Computed values

V6Rh12Zn (R-3)
functional: DFT-r2SCAN
ε2^inter(3 eV): 23
ε2^inter(5 eV): 7.5

Ba2PdCu3Sb4 (P-4m2, #115)
functional: DFT-r2SCAN
ε2^inter(3 eV): 13
ε2^inter(5 eV): 7.3

CaY3Ru2 (P4/mmm, #123)
functional: DFT-r2SCAN
ε2^inter(3 eV): 8.5
ε2^inter(5 eV): 6.2

Fe6NiGaN2 (Fm-3m, #225)
functional: DFT-r2SCAN
ε2^inter(0.5 eV): 59
ε2^inter(0.75 eV): 43
ε2^inter(1 eV): 30
ε2^inter(1.25 eV): 18
ε2^inter(1.5 eV): 22
ε2^inter(2 eV): 15

Hf2NbNi (P4/mmm, #123)
functional: DFT-r2SCAN
ε2^inter(0.5 eV): 80
ε2^inter(0.75 eV): 84
ε2^inter(1 eV): 57
ε2^inter(1.25 eV): 39
ε2^inter(1.5 eV): 40
ε2^inter(2 eV): 19

C15 ZrZn2 (Fd-3m, #227)
functional: DFT-r2SCAN
ε2^inter(0.5 eV): 38
ε2^inter(0.75 eV): 45
ε2^inter(1 eV): 40
ε2^inter(1.25 eV): 41
ε2^inter(1.5 eV): 26
ε2^inter(2 eV): 17

YFeC (Imma, #74)
functional: DFT-r2SCAN
ε2^inter(3 eV): 10
ε2^inter(5 eV): 7.6

MgRh2Al2 (P4/mbm, #127)
functional: DFT-r2SCAN
ε2^inter(0.5 eV): 66
ε2^inter(0.75 eV): 34
ε2^inter(1 eV): 21
ε2^inter(1.25 eV): 16
ε2^inter(1.5 eV): 16
ε2^inter(2 eV): 12

Hf3Zr2Mn (Cmmm)
functional: DFT-r2SCAN
ε2^inter(3 eV): 18
ε2^inter(5 eV): 9.4

Y4PdSn8 (Pmm2)
functional: DFT-r2SCAN
ε2^inter(3 eV): 15
ε2^inter(5 eV): 7.6

CeNiSi (I41md)
functional: DFT-r2SCAN
ε2^inter(0.5 eV): 47
ε2^inter(0.75 eV): 49
ε2^inter(1 eV): 39
ε2^inter(1.25 eV): 34
ε2^inter(1.5 eV): 28
ε2^inter(2 eV): 22

Pu2BrF4 (R-3m)
functional: r2SCAN+U
ε2^inter(3 eV): 0.87
ε2^inter(5 eV): 0.93

RbTlSb (C2/m, #12)
functional: r2SCAN+rVV10
ε2^inter(3 eV): 14
ε2^inter(5 eV): 4.6

ordered SrIn0.25Al0.75 (Pmm2, #25)
functional: DFT-r2SCAN
ε2^inter(0.5 eV): 24
ε2^inter(0.75 eV): 15
ε2^inter(1 eV): 20
ε2^inter(1.25 eV): 21
ε2^inter(1.5 eV): 16
ε2^inter(2 eV): 11

HfIrGa2 (Cmcm)
functional: DFT-r2SCAN
ε2^inter(3 eV): 16
ε2^inter(5 eV): 11

VCrRhPt (I-4m2, #119)
functional: DFT-r2SCAN
ε2^inter(3 eV): 27
ε2^inter(5 eV): 7.6

Ba2Pd4CuGe3 (P-4m2, #115)
functional: DFT-r2SCAN
ε2^inter(3 eV): 8.6
ε2^inter(5 eV): 5.9

Pt2SnSb (Pmma, #51)
functional: DFT-r2SCAN
ε2^inter(0.5 eV): 69
ε2^inter(0.75 eV): 46
ε2^inter(1 eV): 33
ε2^inter(1.25 eV): 31
ε2^inter(1.5 eV): 25
ε2^inter(2 eV): 15

Sc4Al3Si (Pmm2, #25)
functional: DFT-r2SCAN
ε2^inter(0.5 eV): 55
ε2^inter(0.75 eV): 35
ε2^inter(1 eV): 21
ε2^inter(1.25 eV): 17
ε2^inter(1.5 eV): 17
ε2^inter(2 eV): 12

Ba2NiPd3Sb4 (P-4m2, #115)
functional: DFT-r2SCAN
ε2^inter(0.5 eV): 54
ε2^inter(0.75 eV): 35
ε2^inter(1 eV): 28
ε2^inter(1.25 eV): 14
ε2^inter(1.5 eV): 9.9
ε2^inter(2 eV): 7.6

La2TiIr4Ga3 (P-4m2, #115)
functional: DFT-r2SCAN
ε2^inter(3 eV): 17
ε2^inter(5 eV): 9.1

Zr4AlGe (I422)
functional: DFT-r2SCAN
ε2^inter(3 eV): 13
ε2^inter(5 eV): 9.5

LaRuZn2 (P2_1/m, #11)
functional: DFT-r2SCAN
ε2^inter(0.5 eV): 81
ε2^inter(0.75 eV): 54
ε2^inter(1 eV): 36
ε2^inter(1.25 eV): 27
ε2^inter(1.5 eV): 25
ε2^inter(2 eV): 18

ZrIr5Al4 (P4/mmm, #123)
functional: DFT-r2SCAN
ε2^inter(3 eV): 13
ε2^inter(5 eV): 11

Au4AlGe (C2/c, #15)
functional: DFT-r2SCAN
ε2^inter(3 eV): 9.4
ε2^inter(5 eV): 5.1

Pd2ZrSe3 (P2_1/m, #11)
functional: r2SCAN+rVV10
ε2^inter(0.5 eV): 33
ε2^inter(0.75 eV): 17
ε2^inter(1 eV): 9.9
ε2^inter(1.25 eV): 7.1
ε2^inter(1.5 eV): 5.3
ε2^inter(2 eV): 5.1

Au2AgGa (P4/mmm)
functional: DFT-r2SCAN
ε2^inter(3 eV): 7.6
ε2^inter(5 eV): 4.6

La6AsTe3S2 (C2/m, #12)
functional: r2SCAN+rVV10
ε2^inter(3 eV): 4.9
ε2^inter(5 eV): 8.1

AuGaSn (F-43m, #216)
functional: DFT-r2SCAN
ε2^inter(0.5 eV): 31
ε2^inter(0.75 eV): 41
ε2^inter(1 eV): 34
ε2^inter(1.25 eV): 25
ε2^inter(1.5 eV): 34
ε2^inter(2 eV): 36

Ca3Pd8Zn (R3m, #160)
functional: DFT-r2SCAN
ε2^inter(3 eV): 9.9
ε2^inter(5 eV): 5.3

Sc5SnS4 (I4/m, #87)
functional: DFT-r2SCAN
ε2^inter(0.5 eV): 37
ε2^inter(0.75 eV): 15
ε2^inter(1 eV): 6.6
ε2^inter(1.25 eV): 4.7
ε2^inter(1.5 eV): 5.0
ε2^inter(2 eV): 9.8

Sc6Rh5Zn (Immm)
functional: DFT-r2SCAN
ε2^inter(3 eV): 7.8
ε2^inter(5 eV): 12